First-principles data

Within GGA-PBEsol, Ca2Pd3Ge (calcium palladium germanide) in R-3m is found to have an average DOS within approximately ±0.2 eV of the Fermi level of 0.299 states/eV per atom.

Within GGA-PBEsol, rutile-type zirconia (-2.25% biaxial strain in the (001) plane) is found to have a strain energy of 14.66 meV atom⁻¹ and a half-trace of the in-plane stress tensor (compression negative) of -8.051 GPa.